## layered hexagonal (held flat) GaN, clamped to the wurtzite phase's (0001) plane at +1% biaxial strain
HSE06 on r²SCAN+rVV10 geometries results
remark: not checked against measurements
highest filled level relative to the wurtzite film's (aligned at the anions): 0.33 eV
lowest empty level relative to the wurtzite film's (aligned at the anions): 0.29 eV

## GaN, layered hexagonal, buckling suppressed by constraint, Y dopant on 33.3% of cation sites, clamped to the wurtzite phase's (0001) plane at 0% biaxial strain, one quasi-random Ga32Y16N48 cell
HSE06 on r²SCAN+rVV10 geometries results
remark: not checked against measurements
highest filled level relative to the wurtzite film's (aligned at the anions): 0.48 eV
lowest empty level relative to the wurtzite film's (aligned at the anions): 0.08 eV

## layered hexagonal (held flat) GaN with B on 8.33% of the cation sites, clamped to the wurtzite phase's (0001) plane at +1% biaxial strain, one quasi-random Ga44B4N48 cell
HSE06 on r²SCAN+rVV10 geometries results
remark: not checked against measurements
highest filled level relative to the wurtzite film's (aligned at the anions): -0.02 eV
lowest empty level relative to the wurtzite film's (aligned at the anions): 0.01 eV

## GaN, layered hexagonal, buckling suppressed by constraint, Sc dopant on 8.33% of cation sites, clamped to the wurtzite phase's (0001) plane at +3% biaxial strain, one quasi-random Ga44Sc4N48 cell
HSE06 on r²SCAN+rVV10 geometries results
remark: not checked against measurements
highest filled level relative to the wurtzite film's (aligned at the anions): 0.45 eV
lowest empty level relative to the wurtzite film's (aligned at the anions): 0.35 eV

## AlN, layered hexagonal, buckling suppressed by constraint, Lu dopant on 8.33% of cation sites, clamped to the wurtzite phase's (0001) plane at +3% biaxial strain, one quasi-random Al44Lu4N48 cell
HSE06 on r²SCAN+rVV10 geometries results
remark: not checked against measurements
highest filled level relative to the wurtzite film's (aligned at the anions): 1.07 eV
lowest empty level relative to the wurtzite film's (aligned at the anions): 0.61 eV

## AlN, layered hexagonal, buckling suppressed by constraint, Lu dopant on 16.7% of cation sites, clamped to the wurtzite phase's (0001) plane at +2% biaxial strain, one quasi-random Al40Lu8N48 cell
HSE06 on r²SCAN+rVV10 geometries results
remark: not checked against measurements
highest filled level relative to the wurtzite film's (aligned at the anions): 1.26 eV
lowest empty level relative to the wurtzite film's (aligned at the anions): 0.05 eV

## GaN, layered hexagonal, buckling suppressed by constraint, La dopant on 16.7% of cation sites, clamped to the wurtzite phase's (0001) plane at +1% biaxial strain, one quasi-random Ga40La8N48 cell
HSE06 on r²SCAN+rVV10 geometries results
remark: not checked against measurements
highest filled level relative to the wurtzite film's (aligned at the anions): 0.21 eV
lowest empty level relative to the wurtzite film's (aligned at the anions): -0.06 eV

## Al₀.₆₇Sc₀.₃₃N, layered hexagonal, buckling suppressed by constraint, B dopant on 8.33% of cation sites, clamped to the wurtzite phase's (0001) plane at -1% biaxial strain, one quasi-random Al28Sc16B4N48 cell
HSE06 on r²SCAN+rVV10 geometries results
remark: not checked against measurements
highest filled level relative to the wurtzite film's (aligned at the anions): 0.52 eV
lowest empty level relative to the wurtzite film's (aligned at the anions): -0.37 eV

## AlN with dual cation substitution by Zn (8.33%) and Si (8.33%) in the layered-hexagonal (h-BN-type) phase, layers held planar, clamped to the wurtzite phase's (0001) plane at +1% biaxial strain, one quasi-random Al40Zn4Si4N48 cell
HSE06 on r²SCAN+rVV10 geometries results
remark: not checked against measurements
highest filled level relative to the wurtzite film's (aligned at the anions): 0.84 eV
lowest empty level relative to the wurtzite film's (aligned at the anions): 0.76 eV

## layered hexagonal (held flat) AlN with Gd on 33.3% of the cation sites, clamped to the wurtzite phase's (0001) plane at -1% biaxial strain, one quasi-random Al32Gd16N48 cell
HSE06 on r²SCAN+rVV10 geometries results
remark: not checked against measurements; 4f levels left out
highest filled level relative to the wurtzite film's (aligned at the anions): 0.41 eV
lowest empty level relative to the wurtzite film's (aligned at the anions): -0.42 eV

## Al₀.₇₅Sc₀.₂₅N, layered hexagonal, buckling suppressed by constraint, Ga dopant on 16.7% of cation sites, clamped to the wurtzite phase's (0001) plane at +1% biaxial strain, one quasi-random Al28Sc12Ga8N48 cell
HSE06 on r²SCAN+rVV10 geometries results
remark: not checked against measurements
highest filled level relative to the wurtzite film's (aligned at the anions): 1.23 eV
lowest empty level relative to the wurtzite film's (aligned at the anions): -0.37 eV

## AlN, layered hexagonal, buckling suppressed by constraint, B dopant on 8.33% of cation sites, clamped to the wurtzite phase's (0001) plane at 0% biaxial strain, one quasi-random Al44B4N48 cell
HSE06 on r²SCAN+rVV10 geometries results
remark: not checked against measurements
highest filled level relative to the wurtzite film's (aligned at the anions): 1.05 eV
lowest empty level relative to the wurtzite film's (aligned at the anions): 0.26 eV